We ran HISS on a Niᵢ center in α-Al₂O₃ (#167) (net spin 1 μB at charge +1 and 0 μB at charge 0) (remark: such values missed their lab check) and found that its Franck–Condon relaxation energy in charge state +1 after a vertical transition from charge state 0 is 2.43 eV and its Franck–Condon relaxation energy in charge state 0 after a vertical transition from charge state +1 is 2.12 eV. We ran DD-r²SCAN on Pd on C's site in C (Fd-3m) (net spin 2 μB at charge 0 and 3 μB at charge -1) (remark: the spin is unsure; such values missed their lab check) and found that its Franck–Condon relaxation energy in charge state 0 after a vertical transition from charge state -1 is 0.22 eV, its S (q = 0, from the q = -1 geometry) is 5.3, its effective phonon energy ħΩ in charge state 0, along the 0/-1 configuration coordinate is 41 meV, its Franck–Condon relaxation energy in charge state -1 after a vertical transition from charge state 0 is 0.20 eV, its S (q = -1, from the q = 0 geometry) is 5.2 and its effective phonon energy ħΩ in charge state -1, along the 0/-1 configuration coordinate is 39 meV. When the P_N–v_Ga complex in α-GaN (net spin 0 μB at charge -1 and 1 μB at charge -2) is calculated with HISS (remark: the same atoms are lower as another defect; a lower electronic state was found; such values missed their lab check), the Franck–Condon relaxation energy in charge state -1 after a vertical transition from charge state -2 is 0.96 eV, the S (q = -1, from the q = -2 geometry) is 20, the effective phonon energy ħΩ in charge state -1, along the -1/-2 configuration coordinate is 45 meV, the Franck–Condon relaxation energy in charge state -2 after a vertical transition from charge state -1 is 1.57 eV, the S (q = -2, from the q = -1 geometry) is 51 and the effective phonon energy ħΩ in charge state -2, along the -1/-2 configuration coordinate is 29 meV. We ran HISS on the C_As–v_As complex in zincblende GaAs (#216) (net spin 1 μB at charge -1 and 0 μB at charge -2) (remark: one charge is never the lowest (negative U); the pair isn't bound at some charges; such values missed their lab check) and found that its Franck–Condon relaxation energy in charge state -1 after a vertical transition from charge state -2 is 0.91 eV and its Franck–Condon relaxation energy in charge state -2 after a vertical transition from charge state -1 is 0.45 eV.